Calculated properties

Within r2SCAN+rVV10, hexagonal BeCaSi (space group P6₃/mmc, no. 194) is found to have a formation energy of -0.41 eV/atom.
Within r2SCAN meta-GGA, trigonal Zn₂SrP₂ (space group P3̄m1, no. 164) is found to have a density of 4.55 g/cm³, an energy above competing phases of -98 meV/atom and a cohesive energy of 3.14 eV/atom.
Within r2SCAN meta-GGA, rhombohedral Sc₂C₃N₆ (space group R3̄c, no. 167) (temperature: 300) is found to have a lattice thermal conductivity in its best direction at 300 K by the Boltzmann equation in r2SCAN of 6.29 W/(m K), a mean lattice thermal conductivity with one isotope of each element at 300 K by the Boltzmann equation in r2SCAN of 4.84 W/(m K), a share of the heat-carrying phonons' scattering that is by four-phonon collisions at 300 K by the Boltzmann equation in r2SCAN of 39.9 %, a free path beyond which half of the heat is carried at 300 K by the Boltzmann equation in r2SCAN of 15.2 nm, a lattice thermal conductivity along a at 300 K by the Boltzmann equation in r2SCAN of 4.11 W/(m K) and a lattice thermal conductivity along b at 300 K by the Boltzmann equation in r2SCAN of 4.11 W/(m K).
hexagonal CaO₂ (space group P6̄m2, no. 187) was studied in r2SCAN meta-GGA, where its volume equals 13.8 Å³/atom.
trigonal Tm₁₀Ca₅H₄O₁₀F₁₆ (space group P3̄m1, no. 164) was studied in r2SCAN meta-GGA, where its bulk modulus equals 107 GPa.
Within r2SCAN meta-GGA, CaMg2WN4 (space group Pmn21) is found to have a hydrostatic piezoelectric coefficient of 3.7 pC/N, a least principal strain coefficient in a field along the polar axis of -8.5 pC/N, a largest piezoelectric shear coefficient of 18.3 pC/N and a largest coupling of a shear thickness vibration of 13.9 %.
Within r2SCAN+rVV10, Sr3LaBi3 (space group R3c) is found to have a magnetic moment of 0.00 μB/atom.
Within r2SCAN meta-GGA, tetragonal ordered TiNiGe₀.₅Si₀.₅ (space group P4̄m2, no. 115) is found to have a volume of 14.5 Å³/atom.
Within r2SCAN meta-GGA, trigonal Mg₂ErSeS₂ (space group P3̄m1, no. 164) is found to have a bulk modulus of 82 GPa.
Within r2SCAN meta-GGA, orthorhombic AlCuSr₂O₅ (space group Ima2, no. 46) is found to have a magnetic moment of 0.00 μB/atom.
tetragonal ordered Hg₀.₅Zn₀.₅As₂ (space group P4₁, no. 76) (temperature: 600, bands: hse06, carriers: electrons, doping: 19) was studied in strained cells' stresses (r2SCAN+rVV10), where its longitudinal modulus, as AMSET was given it equals 96 GPa.
tetragonal AlIrGe (space group P4mm, no. 99) was studied in r2SCAN meta-GGA, where its magnetic moment equals 0.00 μB/atom.